Simulation summary

At the DFT-PBEsol level, anatase TiO2 with 3 Te for Ti in 8 formula units (one quasi-random cell, stress-free, space group P1, the ideal anatase cell's axes a ≤ b) (remark: not checked against measurements; the anatase cell is partly reconstructed; the cell is polar, so this may be a frozen ferroelectric's response; includes local shifts around the defects) shows an ionic polarization from formal charges of 9.2 μC/cm².